Calculated properties

Task: estimate the r²SCAN result for an unsupported 0.22-nm-thick nanosheet with (111) faces, made of rhodium [Fm-3m, cubic] (1 monolayer) (remark: this method missed its lab check on elements' work functions; magnetic here, unlike the bulk, perhaps spuriously).
Answer: WF 5.47 eV

Q: What does r2SCAN+rVV10 give for one Al atom on free-standing graphene with a single C vacancy, at 4% biaxial tension (where it lands, in a periodic sheet of 71 atoms)?
A: The work function of the atom-bearing side is 4.63 eV.

Task: estimate the RPBE on rescaled r2SCAN geometries result for a free-standing 1.48 nm thick (100) film of TiN [Fm-3m] (7 atomic layers) (remark: this method missed its lab check on elements' work functions).
Answer: WF 2.72 eV

Q: What does RPBE on rescaled r2SCAN geometries give for a free-standing 0.62 nm thick (100) film of Au [Fm-3m] (3 atomic layers) (remark: this method missed its lab check on elements' work functions)?
A: The WF is 4.95 eV.

Q: What does r2SCAN+rVV10 give for a pseudomorphic Zn film on Pd(111) (2 ML coverage) (remark: the program warned about an electronic state; the slab's magnetism may be an artefact)?
A: The work function (WF) is 4.54 eV, the closest film–substrate contact to Pd, first film layer is 2.58 Å, the Bader charge q per atom, first atomic layer is 0.22 e and the absolute Hirshfeld spin moment per atom of the top layer is 0.00 μ_B.

Task: estimate the rev-vdW-DF2 result for CN on Mo(321) (slab area 1.11 × 10⁻¹⁴ cm² per cell).
Answer: φ (coverage 6.3 nm⁻²) 5.19 eV, average net Bader charge on each adsorbate at 6.3 nm^-2 -1.32 e, φ (coverage 8.1 nm⁻²) 5.24 eV, average net Bader charge on each adsorbate at 8.1 nm^-2 -1.28 e, φ (coverage 9.0 nm⁻²) 5.65 eV and average net Bader charge on each adsorbate at 9.0 nm^-2 -1.22 e

Q: What does r2SCAN+rVV10 give for a pseudomorphic Zn film on Ag(100) (1 monolayer)?
A: The work function (WF) is 4.17 eV, the closest film–substrate contact to Ag, first film layer is 2.73 Å, the Bader charge q per atom, first atomic layer is 0.13 e and the absolute Hirshfeld spin moment per atom of the top layer is 0.00 μ_B.

Q: What does rev-vdW-DF2 give for an overlayer of CH3O on Si-terminated TaSi2(10-12) (slab area 1.53 × 10⁻¹⁴ cm² per cell) (remark: the surface itself rearranges; may be far too high, as forms that rebuild the surface were set aside)?
A: The φ (coverage 11.8 nm⁻²) is 2.64 eV, the average net Bader charge on each adsorbate at 11.8 nm^-2 is -0.82 e, the φ (coverage 13.1 nm⁻²) is 2.49 eV, the average net Bader charge on each adsorbate at 13.1 nm^-2 is -0.83 e, the φ (coverage 13.8 nm⁻²) is 2.45 eV and the average net Bader charge on each adsorbate at 13.8 nm^-2 is -0.83 e.

Q: What does PBEsol on rescaled r2SCAN geometries give for a freestanding [010]-oriented nanowire, 1 nm in diameter, of nickel monosilicide [Pnma, orthorhombic] (modeled as a periodic Ni11Si11 cell of 22 atoms) (remark: this method missed its lab check on elements' work functions)?
A: The WF is 4.65 eV.

Q: What does r2SCAN+rVV10 give for a pseudomorphic Nb film on Fe(100) (1 monolayer)?
A: The work function (WF) is 4.66 eV, the closest film–substrate contact to Fe, first film layer is 2.64 Å, the Bader charge q per atom, first atomic layer is 0.27 e, the absolute Hirshfeld spin moment per atom of the top layer is 0.21 μ_B and the surface-layer d-band centre with respect to the Fermi level is 0.57 eV.

Q: What does rev-vdW-DF2 give for AlF* on Al/Ni-terminated NiAl(110) (slab area 0.94 × 10⁻¹⁴ cm² per cell) (remark: lies above a mixture of thinner and denser layers in rev-vdW-DF2)?
A: The φ (coverage 4.3 nm⁻²) is 6.33 eV, the average net Bader charge on each adsorbate at 4.3 nm^-2 is 0.81 e, the φ (coverage 6.4 nm⁻²) is 4.92 eV, the average net Bader charge on each adsorbate at 6.4 nm^-2 is 0.63 e and the φ (coverage 11.7 nm⁻²) is 4.67 eV.

Task: estimate the rev-vdW-DF2 result for an adlayer of NH on Si/Ti-terminated C54-TiSi2(131) (axes a < b < c) (1.11 nm² cell) (remark: the surface itself rearranges).
Answer: φ (coverage 16.3 nm⁻²) 2.95 eV and average net Bader charge on each adsorbate at 16.3 nm^-2 -1.45 e

Q: What does RPBE on rescaled r2SCAN geometries give for a free-standing 1.81 nm thick (110) film of MoSi2 [I4/mmm] (8 atomic layers, with 5.6 F atoms/nm² adsorbed in an ordered layer on the top face) (remark: this method missed its lab check on elements' work functions)?
A: The mean work function φ (upper and lower surfaces) is 4.73 eV.

Q: What does r2SCAN+rVV10 give for a rhenium film strained to the in-plane lattice constant of bare, tungsten-terminated WC(0001) (3 ML coverage)?
A: The work function (WF) is 4.87 eV, the closest film–substrate contact to W, first film layer is 2.79 Å, the Bader charge q per atom, first atomic layer is -0.28 e, the absolute Hirshfeld spin moment per atom of the top layer is 0.00 μ_B and the surface-layer d-band centre with respect to the Fermi level is -0.35 eV.

Task: estimate the r²SCAN result for a freestanding [100]-oriented nanowire, 0.76 nm in diameter, of titanium monosilicide [Pnma, orthorhombic] (modeled as a periodic Ti10Si10 cell of 20 atoms) (remark: this method missed its lab check on elements' work functions; magnetic here, unlike the bulk, perhaps spuriously).
Answer: WF 3.94 eV

Q: What does r2SCAN+rVV10 give for initially clean Ru(0001) after adsorption of 7.9 N atoms per nm² (periodic surface cell, 0.76 nm² in area) (remark: this method missed its lab check on level shifts)?
A: The φ is 6.02 eV and the change in work function from the unmodified surface is 0.94 eV.

Task: estimate the rev-vdW-DF2 result for an overlayer of AlCl on Al-terminated RuAl(100) (slab area 1.07 × 10⁻¹⁴ cm² per cell).
Answer: φ (coverage 5.6 nm⁻²) 4.54 eV, average net Bader charge on each adsorbate at 5.6 nm^-2 -0.22 e, φ (coverage 6.5 nm⁻²) 5.56 eV, average net Bader charge on each adsorbate at 6.5 nm^-2 -0.19 e, φ (coverage 8.4 nm⁻²) 5.11 eV and average net Bader charge on each adsorbate at 8.4 nm^-2 -0.12 e

Q: What does rev-vdW-DF2 give for an adlayer of NH2 on Ru/Si-terminated CsCl-type RuSi(110) (0.97 nm² cell)?
A: The φ (coverage 14.4 nm⁻²) is 3.16 eV and the average net Bader charge on each adsorbate at 14.4 nm^-2 is -0.61 e.

Q: What does RPBE//r2SCAN+rVV10 give for initially bare Ag(100), after adsorbing 3.0 Br per nm² (1.33 nm² cell) (remark: r2SCAN+rVV10 missed its lab check on level shifts)?
A: The φ is 4.80 eV and the change in work function from the unmodified surface is 0.75 eV.

Q: What does r2SCAN+rVV10 give for one Ni atom on free-standing pristine graphene, at 6% biaxial tension (where it lands, in a periodic sheet of 72 atoms)?
A: The work function of the atom-bearing side is 4.41 eV.

Q: What does r2SCAN+rVV10 give for one Ti atom adsorbed on free-standing monolayer graphene with a pentagon-heptagon grain boundary of tilt angle 21.8° (adsorption site, 96-atom periodic sheet)?
A: The work function of the atom-bearing side is 3.74 eV.

Q: What does r2SCAN+rVV10 give for pseudomorphic Zn on Al(100) (1 monolayer)?
A: The work function (WF) is 4.45 eV, the closest film–substrate contact to Al, first film layer is 2.74 Å and the absolute Hirshfeld spin moment per atom of the top layer is 0.00 μ_B.

Task: estimate the r2SCAN+rVV10 result for pseudomorphic Rh on Au(111) (2 monolayers).
Answer: work function (WF) 4.77 eV, closest film–substrate contact to Au, first film layer 2.83 Å, Bader charge q per atom, first atomic layer 0.11 e, absolute Hirshfeld spin moment per atom of the top layer 1.49 μ_B and surface-layer d-band centre with respect to the Fermi level -1.65 eV

Task: estimate the GGA-PBEsol result for an unsupported 2.26-nm-thick nanosheet with (111) faces, made of platinum [Fm-3m, cubic] (thickness of 10 atomic planes) (remark: this method missed its lab check on elements' work functions).
Answer: WF 5.84 eV